H/Si(100)-(2×1) with H-Si-Si-H dimers, etch step (*O)(*Si)(*SiH)SiH + HCl(g) → (*O)(*SiH)SiHCl + *SiH (HCl breaking the Si-Si back bond; O inserted in one of its back bonds), in-plane cell area of 1.18 nm² by HSE06-D3(BJ)//r2SCAN+rVV10 with a ωB97M-V cluster correction (remark: r2SCAN+rVV10 missed its lab check on barriers) -> activation barrier (from the adsorbed state) 1.56 eV, transition-state energy (relative to the separated reactants) 1.38 eV, reverse barrier 2.36 eV, overall barrier (largest rise from any state to a later one) 1.56 eV
hydrogen-terminated 4H-SiC(0001) with one Si-H bond per top-layer Si atom, etch step (*C)3SiH + HF(g) → (*C)3SiF + H2(g) (HF replacing H), in-plane cell area of 0.98 nm² by r2SCAN+rVV10 (remark: this method missed its lab check on barriers; on the hexagonally stacked one of this polytype's two terraces) -> activation barrier (from the adsorbed state) 1.47 eV, transition-state energy (relative to the separated reactants) 1.35 eV, reverse barrier (from the adsorbed products) 2.76 eV